{"formula": "BaMg2MnSe4", "sg": "P21/m", "case": "neutral Ba vacancy, 32-atom cell", "xc": "DFT-PBEsol", "remark": "doubtful: the moment doesn't fit the electron count, so bands are partly filled on this k-mesh", "net spin magnetic moment per cell [μ_B]": 1.331, "largest single-site spin moment (m_max) [μ_B]": 3.924}
{"formula": "Ti3RuCu2", "sg": "#123", "case": "neutral vacant titanium site (next to 4 Cu and 4 Ru), 24-atom cell", "xc": "DFT-PBEsol", "remark": "doubtful", "net spin magnetic moment per cell [μ_B]": 2.632}
{"formula": "In2PbBr6", "sg": "R3", "case": "Zn substituting for In (site 1 of 2), 1 in 8", "xc": "DFT (r2SCAN)", "net spin magnetic moment per cell [μ_B]": 1, "largest single-site spin moment (m_max) [μ_B]": 0.131}
{"formula": "Na3LuCl6", "sg": "R-3", "case": "neutral Cl interstitial, 30-atom cell", "xc": "optPBE-vdW", "net spin magnetic moment per cell [μ_B]": 1, "largest single-site spin moment (m_max) [μ_B]": 0.357}
{"formula": "Ba2MnO3", "sg": "#15", "case": "substitutional fluorine on the oxygen site (site 2 of 4), 1 in 12", "xc": "r²SCAN+rVV10", "remark": "not the ground state", "net spin magnetic moment per cell [μ_B]": 19, "largest single-site spin moment (m_max) [μ_B]": 3.979}
{"formula": "Sc2ZnSnN4", "sg": "#6", "case": "neutral vacant tin site, 32-atom cell", "xc": "DFT (r2SCAN)", "remark": "doubtful", "net spin magnetic moment per cell [μ_B]": 4}
{"formula": "cesium octahydrotriborate", "sg": "#63", "case": "neutral hydrogen self-interstitial, 72-atom cell", "xc": "DFT (LDA)", "net spin magnetic moment per cell [μ_B]": 1, "largest single-site spin moment (m_max) [μ_B]": 0.185}
{"formula": "Ba2Sc2O5", "sg": "#46", "case": "neutral vacant scandium site (4-fold site), 36-atom cell", "xc": "r²SCAN+D3(BJ)", "net spin magnetic moment per cell [μ_B]": 3, "largest single-site spin moment (m_max) [μ_B]": 0.782}
{"formula": "LiScC2O6", "sg": "#148", "case": "substitutional boron on the carbon site, 1 in 8", "xc": "SCAN+rVV10", "net spin magnetic moment per cell [μ_B]": 1, "largest single-site spin moment (m_max) [μ_B]": 0.259}
{"formula": "Zr2N2Se", "sg": "#194", "case": "substitutional silicon on the nitrogen site, 1 in 16", "xc": "r²SCAN+D3(BJ)-ATM", "remark": "doubtful: the moment doesn't fit the electron count, so bands are partly filled on this k-mesh", "net spin magnetic moment per cell [μ_B]": 0.778, "largest single-site spin moment (m_max) [μ_B]": 0.159}
{"formula": "Ga2S2Te", "sg": "#109", "case": "substitutional carbon on the gallium site, 1 in 16", "xc": "WC", "net spin magnetic moment per cell [μ_B]": 1, "largest single-site spin moment (m_max) [μ_B]": 0.153}
{"formula": "SiGe", "sg": "Cm", "case": "Mn substituting for Si (next to 3 Ge and 1 Si), 1 in 18", "xc": "AM05", "net spin magnetic moment per cell [μ_B]": 3, "largest single-site spin moment (m_max) [μ_B]": 3.476}
{"formula": "MnC6N6H8O2", "sg": "#12", "case": "neutral vacant hydrogen site (site 2 of 3), 46-atom cell", "xc": "GAM", "net spin magnetic moment per cell [μ_B]": 9.001, "largest single-site spin moment (m_max) [μ_B]": 4.556}
{"formula": "Li3Ta3O8N", "sg": "#1", "case": "far pair", "xc": "DFT (r2SCAN)", "net spin magnetic moment per cell [μ_B]": 2, "largest single-site spin moment (m_max) [μ_B]": 1.411}
{"formula": "CaSn2S5", "sg": "#59", "case": "neutral vacant calcium site, 32-atom cell", "xc": "PBEsol+SOC", "net spin magnetic moment per cell [μ_B]": 1.998, "largest single-site spin moment (m_max) [μ_B]": 0.282, "max. abs. orbital moment on a single atom [μ_B]": 0.007}
{"formula": "SiC2N4", "sg": "#224", "case": "substitutional gold on the silicon site, 1 in 8", "xc": "vdW-DF-C09", "net spin magnetic moment per cell [μ_B]": 3, "largest single-site spin moment (m_max) [μ_B]": 0.715}
{"formula": "HMnOCl", "sg": "#36", "case": "neutral manganese-on-chlorine antisite defect, 32-atom cell", "xc": "BEEF-vdW", "net spin magnetic moment per cell [μ_B]": 4, "largest single-site spin moment (m_max) [μ_B]": 4.489}
{"formula": "Ga4Al3N7", "sg": "R3m", "case": "C substituting for N (site 7 of 7), 14.3% C", "xc": "DFT-PBEsol", "remark": "doubtful", "net spin magnetic moment per cell [μ_B]": 0.201, "largest single-site spin moment (m_max) [μ_B]": 0.081}
{"formula": "cubic aluminum nitride", "sg": "#216", "case": "substitutional manganese on the aluminum site, 1 in 27", "xc": "DFT (r2SCAN)", "net spin magnetic moment per cell [μ_B]": 4, "largest single-site spin moment (m_max) [μ_B]": 3.386}
{"formula": "delafossite silver aluminate", "sg": "#166", "case": "substitutional arsenic on the silver site, 1 in 7", "xc": "MS0", "remark": "doubtful: the moment doesn't fit the electron count, so bands are partly filled on this k-mesh", "net spin magnetic moment per cell [μ_B]": 1.882, "largest single-site spin moment (m_max) [μ_B]": 0.438}
{"formula": "SiO2", "sg": "I-42d", "case": "Bi substituting for Si, 1 in 16", "xc": "r²SCAN+rVV10", "net spin magnetic moment per cell [μ_B]": 1, "largest single-site spin moment (m_max) [μ_B]": 0.172}
{"formula": "Ba2LaTaO6", "sg": "#12", "case": "substitutional rubidium on the barium site, 12.5% Rb", "xc": "DFT-PBEsol", "net spin magnetic moment per cell [μ_B]": 0.996, "largest single-site spin moment (m_max) [μ_B]": 0.063}
{"formula": "Na2TiTeO6", "sg": "R-3", "case": "neutral Ti-on-Te antisite, 40-atom cell", "xc": "DFT (r2SCAN)", "remark": "doubtful", "net spin magnetic moment per cell [μ_B]": 2}
{"formula": "wollastonite-type calcium metagermanate", "case": "substitutional iron on the germanium site (site 3 of 3), 1 in 6", "xc": "DFT (r2SCAN)", "net spin magnetic moment per cell [μ_B]": 4, "largest single-site spin moment (m_max) [μ_B]": 2.987}
{"formula": "tantala", "sg": "#59", "case": "substitutional arsenic on the oxygen site (site 1 of 3), 10% As", "xc": "r²SCAN+D3(BJ)-ATM", "remark": "doubtful: the moment doesn't fit the electron count, so bands are partly filled on this k-mesh", "net spin magnetic moment per cell [μ_B]": 0.796, "largest single-site spin moment (m_max) [μ_B]": 0.403}
{"formula": "HgZn7S4Te4", "sg": "#156", "case": "substitutional phosphorus on the tellurium site (site 4 of 4), 1 in 12", "xc": "DFT-PBEsol", "remark": "doubtful", "net spin magnetic moment per cell [μ_B]": 0.251, "largest single-site spin moment (m_max) [μ_B]": 0.036}
{"formula": "molybdenum oxytrichloride", "sg": "#14", "case": "neutral vacant oxygen site, 40-atom cell", "xc": "rVV10", "net spin magnetic moment per cell [μ_B]": 10, "largest single-site spin moment (m_max) [μ_B]": 2.004}
{"formula": "Sn5GeSe6", "sg": "#12", "case": "neutral tin-on-selenium antisite defect (site 1 of 2), 36-atom cell", "xc": "DFT-PBEsol", "remark": "doubtful: the moment doesn't fit the electron count, so bands are partly filled on this k-mesh", "net spin magnetic moment per cell [μ_B]": 0.607, "largest single-site spin moment (m_max) [μ_B]": 0.064}
{"formula": "yttrium orthoaluminate", "sg": "#167", "case": "neutral vacant aluminum site, 40-atom cell", "xc": "DFT (r2SCAN)", "net spin magnetic moment per cell [μ_B]": 3, "largest single-site spin moment (m_max) [μ_B]": 0.318}
{"formula": "delafossite YCuO2", "sg": "#166", "case": "substitutional niobium on the copper site, 25% Nb", "xc": "DFT-PBEsol", "net spin magnetic moment per cell [μ_B]": 2}
{"formula": "BVO", "sg": "#52", "case": "substitutional molybdenum on the vanadium site, 1 in 8", "xc": "r²SCAN+D3(BJ)", "net spin magnetic moment per cell [μ_B]": 1, "largest single-site spin moment (m_max) [μ_B]": 0.353}
{"formula": "ordered In0.4Al0.6P", "sg": "#119", "case": "substitutional tin on the phosphorus site (next to 4 In), 1 in 25", "xc": "DFT-PBEsol", "remark": "doubtful: the moment doesn't fit the electron count, so bands are partly filled on this k-mesh", "net spin magnetic moment per cell [μ_B]": 0.561, "largest single-site spin moment (m_max) [μ_B]": 0.078}